DFT results

Within r²SCAN, an In atom (with a share of the trapped electrons; neighbours O at 2.11, 2.12, 2.19 and 2.36 Å; nearest metal In at 3.07 Å; 1.75 Å from the defect) at an O vacancy (charge 0; the missing O was bonded to 3 In and 1 Ga; nearest metals In at 1.8 Å, In at 2.0 Å, In at 2.2 Å, Ga at 2.4 Å and Ga at 3.3 Å) in non-crystalline InGaZnO4 (remark: a learned potential made the glass) is found to have an excess s-electron population in the atomic sphere over that of the same atom in the absence of the defect of 0.08.
the deposition reaction Mo(CO)6 + Si2H6 → MoSi2 + 6 CO + 3 H2 (solid MoSi2, all other species gaseous) was studied in ωB97M(2) with measured sublimation enthalpies and rev-vdW-DF2's formation energy of the solid (remark: the same calculation in ωB97M-V missed its lab check), where its reaction enthalpy ΔH at T = 298 K equals 1.05 eV.
An O atom (bonded to 2 Ga and 1 Zn; 2.69 Å from the defect) at interstitial H (charge -1; as H on metal; nearest metals Ga at 1.5 Å, Zn at 2.5 Å, In at 2.5 Å, Ga at 3.0 Å and Zn at 3.4 Å) in amorphous indium gallium zinc oxide with an atomic ratio of In:Ga:Zn = 1:3:2 was studied in LAK on r2SCAN geometries (remark: such values missed their lab check; a learned potential made the glass; usually not the lowest form at this charge), where its ¹⁷O quadrupole coupling constant (C_Q) equals 3.12 MHz.
A surface Si atom (bonded to H and 2 Si, and to C of the adsorbate; 1.4 Å below the adsorbate-free surface's top heavy atom) beside reacted hexafluoroacetylacetone (enol) (inserted into a surface Si-Si bond) on Si(100)(2×1) with 0.5 ML OH and 0.5 ML H paired on each dimer, with OH confined to one side of the row (coverage 0.85 per nm²) was studied in r2SCAN on r2SCAN+rVV10 geometries (remark: other products may be lower), where its Bader effective charge of silicon in the ground state equals 1.17 e and its Bader charge of Si with the core hole (hole charge included) equals -0.04 e.
the reaction AlH3(N(CH3)3)* → AlH3* + N(CH3)3* on Ir(111) precovered with 11.6 Al per nm² (1.03 nm² cell) was studied in rev-vdW-DF2 (remark: this method missed its lab check on clean surfaces' barriers; the barrier may be too high, as the path starts above the reactants' lowest state; the saddle has no imaginary mode on a rigid slab; the search may have missed a lower arrangement of the layer), where its E_a,app (from the gas-phase reactant) equals -0.97 eV.
MeSO3H adsorbed on bare θ-TaN(0001), ending in Ta (coverage 1.12 per nm², reacted: split into CH3 (on Ta), S (on Ta), 2 × O (on Ta) and OH (on Ta), 1 S-C and 3 S-O bonds opened) was studied in vdW-DF2 (remark: the same calculation in r2SCAN+rVV10 missed its lab check; the surface is metastable, as it has a lower form; other products may be lower), where its energy change on reactive adsorption of the gas-phase molecule (negative if exothermic) equals -14.94 eV.
C on the O site (C_{O}) in B1 magnesia was studied in DD-RSH-CAM (remark: an unsure finite-size correction; the carriers may be the host's own; a charge may not be stable; the host's gap may be too wide), where its E(6+/4+) - E_VBM equals 1.76 eV and its E_CBM - E(6+/4+) equals 6.76 eV.
Ti(NH)I4 adsorbed on N/Ti-terminated TiN(100) was studied in RPBE//rev-vdW-DF2 (remark: the same calculation in rev-vdW-DF2 missed its lab check), where its formation energy relative to Ti(s), HI(g), NH3(g) and H2(g) equals -5.77 eV.
Si on the O site (Si_{O}) in cubic strontium titanium oxide (with the pure elements as reservoirs) was studied in rev-vdW-DF2 with HSE06 band edges (remark: the perfect host is probably unstable at 0 K; an unsure finite-size correction; not checked against measurements), where its midgap formation energy equals 1.29 eV and its stable charge state q at midgap E_F equals 6 e.
Within r2SCAN on HSE06 geometries, N on the O site (N_{O}) in sinoite (disilicon dinitride oxide) (charge +1, spin 1, about Cs symmetry) (remark: HSE06, which gave the structure, may spread the hole too far) is found to have a total nitrogen spin population of 1.98 electrons, a total oxygen spin population of 0.05 electrons and a total silicon spin population of -0.03 electrons.
Within r2SCAN+rVV10, the reaction O-Hf(NEtMe)3* + OH → O-Hf(NEtMe)2(OH)* + NEtMe (ligand's substitution by a radical; following O-H* + Hf(NEtMe)4 → O-Hf(NEtMe)3* + HNEtMe; the grafted Hf is bonded to one O and one OH of the surface) on α-cristobalite SiO2(101) surface with a single-silanol density of 4.9 nm⁻² (1.63 nm² cell) is found to have a ZPE(separated products) − ZPE(separated reactants) of 0.00 eV.
Within RPBE on r2SCAN+rVV10 geometries, a shorted capacitor of polar (Pca21) Hf0.5Zr0.5O2 (001) between Cu(110) electrodes (8 cation planes thick, ordered alloy, fcc Cu strained to fit the film, abrupt single-domain model, polarization counted from cubic fluorite) (remark: not checked against measurements) is found to have a through-thickness electric field in the film (positive along P, negative against it) of 0.7 MV/cm.